Computed values

Within HSE06-D3(BJ)//r2SCAN+rVV10, the reaction Hf(NMe2)4 → HfC8H24N4(H)* (in which the surface's O-H bond parts, with what it took from the surface in brackets; Hf(NMe2)4 = tetrakis(dimethylamido)hafnium) at a full inhibitor layer of HCOOH (bound by HCOOH + OH* → CHO2* + H2O; 6.7 per nm²), less one molecule per cell, on amorphous HfO2 with 6.7 OH per 100 Å² of surface (1.19 nm² cell) (remark: not checked against measurements; one patch of a glass that a learned potential made) is found to have a reaction energy (from the separated reactants to the adsorbed products) of -0.92 eV.